Crystal	Space group	Functional	Remark	Result
Ba4Pb3Ti4Nb4O24	P-42m	DFT (r2SCAN)	-	volumetric mass density 6.85 g/cm^3; E_hull (compound itself excluded from the hull) 53 meV/atom; cohesive energy per atom 6.21 eV per atom; electronic density of states at the Fermi level N(EF) 0.21 per eV per atom
Ga7AsN6	R3	DD-RSH-CAM with spin-orbit coupling	-	calculated DD-RSH-CAM minimum direct gap minus fundamental gap 0.00 eV
MoTc2Si	P42/mmc	DFT (r2SCAN)	-	compression modulus 282 GPa
Ba3Sc2IrO9	P-3m1	DFT (r2SCAN)	the magnetic order is undecided	maximum on-site magnetic moment 1.07 μB; magnetic polarization J 0.00 T